Computed values

Q: What does ωB97M-V/SMD//B3LYP-D4 with 12 explicit outer waters plus a DLPNO-CCSD(T) correction found without them give for the ionization of aqueous C3H7NO2S to C3H6NO2S⁻ and H⁺ (ligand, in any protonation state: L-cysteinate) (remark: the method's mean absolute error on like measurements is 1.0 log units)?
A: The pK_a at 25 °C is 8.4.

Q: What does ωB97M-V//ωB97X-D3(BJ) give for gaseous ReO2Br (name: bromodioxorhenium)?
A: The ΔE for cation relaxation from the neutral equilibrium structure is -0.13 eV and the energy change of the anion on relaxation from the neutral geometry is -0.23 eV.

Task: estimate the PBEsol ΔSCF on HSE06 geometries result for an O atom (bonded to 2 Si at 1.63 to 1.65 Å with an angle of 121°; 3.4 Å from the defect's centre; 1.8 Å into the Si from the interface) at a Si dangling bond (backed by three Si, a model of the Pb1 centre) (charge 0; spin moment 1 μB; 1.1 Å into the Si from the interface) in a stack of Si4O5N2/Si(001) (remark: atoms' shifts narrowly missed their lab check; one small model of the interface).
Answer: O 1s chemical shift due to initial-state effects, relative to the same atom in the defect-free system 0.00 eV and O 1s chemical shift due to final-state effects, relative to the same atom in the defect-free system -0.07 eV

Q: What does RPBE + harmonic transition-state theory on rescaled r²SCAN geometries and vibrations give for C_i migration in Ti2N (dititanium nitride) in P42/mnm (parallel to [001], the direction of highest diffusivity, in 1 bar CH4 + 1 bar H2, treated as a dilute solid solution with no compound phases, at equilibrium C replaces one N and pushes it off its site) (remark: not checked against measurements; the lowest interstitial has a host atom off its site, which may take a high barrier to reach; in the undisturbed crystal it would dissolve less, bind to vacancies much more strongly and perhaps move faster; reaching this path from the most stable site may cost more)?
A: The log₁₀[Φ/(atoms m⁻¹ s⁻¹)] at 100 °C is 7.4.

Q: What does r²SCAN+rVV10 give for single Cr atom on freestanding monolayer 1H-WS2 with a V_W defect (remark: this method missed its lab check)?
A: The −ΔE_ads at the most stable site, relative to the free atom is 9.72 eV, the energy at the most stable site relative to bulk Cr is -5.97 eV and the energy at the most stable site relative to an adatom on the pristine sheet is -8.68 eV.

Task: estimate the PBE0-D3(BJ)//ωB97X-D3(BJ) result for the gas-phase EI fragmentation CF3OCHF2 + e⁻ → [CHF2OCF2]⁺ + F + 2e⁻ (parent molecule: difluoromethyl trifluoromethyl ether).
Answer: thermochemical threshold at 0 K 13.12 eV

Task: estimate the ωB97X-D3(BJ) result for the activated complex through which Si2H6 oxidatively adds to RhCl(CO)2 in the gas phase to yield Rh(SiH3)2Cl(CO)2 (singlet pathway).
Answer: magnitude of the imaginary wavenumber 222 cm-1, bond length d_Rh–H of the additional bond between the two reacting species 1.94 angstrom, Mayer bond order (MBO) of the additional Rh–H bond linking the reactants 0.24 and total Hirshfeld charge of the reactant 1 fragment -0.01 e

Q: What does PBEsol at r²SCAN's lattice give for the (O_C–O_i) defect complex in 4H-silicon carbide in P63mc (4H structure, net charge 0, near-Cs geometry, strictly C1)?
A: The d_avg(O–Si) for the second of two defect O atoms (2 Si neighbors) is 1.626 angstrom and the average O–Si bond length over 2 bonds to one of the two O atoms in the defect is 1.627 angstrom.

Task: estimate the r2SCAN meta-GGA result for a single Ga interstitial in amorphous sp² BN (charge state +1, averaged over the lowest-energy site in each cell) (remark: this method missed its lab check; the glass is a bond-switching model).
Answer: nearest-neighbor distance of Ga 2.01 angstrom

Task: estimate the DD-RSH-CAM result for interstitial K in rutile SnO2 in P42/mnm.
Answer: closest potassium–oxygen distance, charge state +1 2.22 angstrom

Task: estimate the LAK result for Ca2Pd2Cd in Immm (r2SCAN-relaxed structure, a < b < c).
Answer: (ρ₀λ)_a, constant mean free path 10.9 ×10⁻¹⁶ Ω m², ρλ along the b axis at constant λ 15.2 ×10⁻¹⁶ Ω m², product of bulk resistivity and electron mean free path for current along c, with constant mean free path 18.2 ×10⁻¹⁶ Ω m² and ρ×λ figure of merit (constant mean free path, from the isotropic average of the conductivity tensor) 14.1 ×10⁻¹⁶ Ω m²

Q: What does DFT (PBEsol) give for the band of the O-H stretch of OH bonded to two Al (the higher in wavenumber of 2 such; 3 modes per cell) at the reacting site before the step O-H* + HfI4 → O-HfI3* + HI on hydroxylated α-Al2O3(0001), with 15.3 bridging OH per nm² (1.4 nm² cell) (remark: not checked against measurements)?
A: The surface-normal component of the infrared intensity per cell is 35 km/mol.

Task: estimate the ωB97M-V//ωB97X-D3(BJ) result for the gas-phase dissociative ionization e⁻ + InMe(OMe) → In(OMe) + CH3⁺ + 2 e⁻ (remark: not checked against measurements).
Answer: thermochemical threshold at 0 K 10.39 eV

Q: What does rev-vdW-DF2 give for the band of the symmetric C-H stretch of CH3 bonded to C (one mode per cell) at the reacting site after the step Si-H* + Si(nPr)Cl3 → Si-Si(nPr)Cl2* + HCl on Si(100)-(2×1)-H phase with all dimers doubly occupied as H–Si–Si–H (A_cell = 1.2 nm²) (remark: the product may have lower forms)?
A: The mean length of the bonds involved in the stretch is 1.102 angstrom.

Task: estimate the PBE0-D3(BJ)//ωB97X-D3(BJ) result for the gas-phase electron-impact dissociative ionization ZrF(OH)3 + e⁻ → OH⁺ + ZrF(OH)2 + 2e⁻ (remark: not checked against measurements).
Answer: thermochemical threshold at 0 K 18.23 eV

Task: estimate the scalar-relativistic MP2 result for a pair of neutral Ne and Nb atoms in vacuum (lowest-energy state found, zero impact parameter, as a function of c.m. collision energy) (remark: not checked against measurements).
Answer: minimum approach distance at an energy of 1000 eV 0.4706 angstrom and minimum approach distance at an energy of 3000 eV 0.3072 angstrom